Computed values

Q: What does r²SCAN give for zinc-blende AlP in F-43m?
A: The volume is 21 Å³ per atom.

Task: estimate the SevenNet-l3i5 (machine-learned potential) result for HfKLaO<sub>6</sub>Ti in F-43m, #216 (P = 6 GPa).
Answer: volume 13 Å³ per atom

Q: What does PBEsol give for Ba<sub>2</sub>CoMnO<sub>6</sub> in P4/mmm, #123?
A: The volume is 12 Å³ per atom.

Q: What does MACE-MPA-0 (machine-learned potential) give for Eu<sub>3</sub>O<sub>4</sub>Sr in Pm-3m, #221?
A: The volume is 17 Å³ per atom.